Simulation summary

Bi2Sn2Hg (I4/mmm) by r2SCAN+rVV10 → width of the hyperbolic range of photon energy 0.00 eV, chroma C* 4, lightness L* 76, redness a* -1, yellowness b* -3, least plasma energy over polarisations 3.18 eV
CuCo4InS8 (F-43m) by HSE → lattice thermal conductivity in its best direction at 300 K by the Boltzmann equation in HSE06 14.27 W/(m K)
ordered Mg0.5Zn0.5Te0.5Se0.5 (R3m) by r2SCAN+rVV10 → density 4.50 g/cm³, energy above competing phases 38 meV/atom, cohesive energy 3.14 eV/atom
Bi6Al2Ca5 (Pbam) by r²SCAN → root-mean-square Fermi velocity 4.23 10⁵ m/s, plasma frequency along a 2.05 eV, plasma frequency along b 0.83 eV, plasma frequency along c 1.81 eV
Hf5ScN5 (R3m) by r²SCAN → formation energy -1.8 eV/atom
2H-NiBaO3 by DD-r2SCANH with spin-orbit coupling → calculated band gap 3.6 eV
Ni2TlSbO6 (R3) by HSE06, on the structure from r2SCAN+U, of the electrons alone, at long wavelengths → refractive index in HSE06 2.201, birefringence in HSE06 0.048
Ga2Si2O7 (P21/c) by r²SCAN → lattice thermal conductivity in its best direction at 600 K by the Boltzmann equation in r2SCAN 5.57 W/(m K)
ZnLa3O (Pm-3m) by r2SCAN+rVV10 → magnetic moment 0.0 μB/atom
AuY2Se (Cmcm) by r²SCAN → volume 24 Å³/atom
SrPtCd (Pnma) by r²SCAN → calculated band gap 0.0 eV
PbLaBa (I4/mmm) by the Boltzmann equation for a metal (on r2SCAN's electron-phonon coupling, with PBEsol's spin-orbit correction) → mean free path of electrons at 300 K in r2SCAN, with any correction for spin-orbit coupling 3.1 nm, phonon-limited resistivity at 300 K 285.95 μΩ cm, resistivity at 300 K of a square wire 8 nm wide in r2SCAN, with any correction for spin-orbit coupling 238.1 μΩ cm, Drude lifetime of the electrons at 300 K in r2SCAN, with any correction for spin-orbit coupling 6.2 fs, ratio of the highest to the lowest resistivity by direction in r2SCAN, with any correction for spin-orbit coupling 18.48, phonon-limited resistivity at 300 K along the best direction in r2SCAN, with any correction for spin-orbit coupling 195.80 μΩ cm
V7Ge (Im-3m) by Meep, on r2SCAN → wire-grid extinction ratio at 248 nm 29.8 dB, wire-grid transmittance at 248 nm 54 %
GdMnO3 (Pnma), (100) surface by r²SCAN → surface energy 1.1 J/m2
Cu3CoY4 (Pmm2) by r²SCAN (remark: the magnetic order is undecided) → magnetic moment 0.1 μB/atom
Sc4C3 (I-43d), wavelength: 850, thickness: 800, diameter: 10, bias: 2.8, gap: HSE06, bands: hse06, electron mobility: 120 by AMSET (on HSE06's bands) (remark: with an input set by hand) → mobility of holes in the photodiode 736.9 cm²/(V s)
Y2TeS2 (Immm) by r2SCAN+rVV10 → calculated band gap 2.1 eV
Tl2SiSe3 (P-1) by r2SCAN+rVV10 → bulk modulus 22 GPa
Ni2MnTi3P6O24 (R3) by r2SCAN+U → free path beyond which half of the heat is carried at 300 K by the Boltzmann equation in r2SCAN+U 38.9 nm, share of the heat-carrying phonons' scattering that is by four-phonon collisions at 300 K by the Boltzmann equation in r2SCAN+U 13.1 %
Au2ThF8 (P-1), (01-1) surface by r2SCAN+rVV10 → surface energy 0.2 J/m2
Mg2Si (Fm-3m), temperature: 300 by Boltzmann equation in PET-MAD, on a structure that the potential relaxed and DFT didn't → mean lattice thermal conductivity at 300 K by the Boltzmann equation in a learned potential 11.71 W/(m K), lattice thermal conductivity in its best direction at 300 K by the Boltzmann equation in a learned potential 11.71 W/(m K), lattice thermal conductivity in its worst direction at 300 K by the Boltzmann equation in a learned potential 11.71 W/(m K), ratio of the best direction's lattice thermal conductivity to the worst's at 300 K by the Boltzmann equation in a learned potential 1.00, mean lattice thermal conductivity with one isotope of each element at 300 K by the Boltzmann equation in a learned potential 12.63 W/(m K), mean width of the phonons, as a share of their frequency, at 300 K by the Boltzmann equation in a learned potential 1.80 % [measured: thermal conductivity = 8 W/(m K) (300 K, lattice part, approximate)]
Fe2CaO4 (1 3 0) (Cmcm) by r²SCAN → surface energy 0.8 J/m2
Ga3Pd2 (P-3m1), non-spin-polarized by r²SCAN → bulk modulus 119 GPa
SnRhSm (10-10) (P-62m) by r²SCAN → surface energy 1.3 J/m2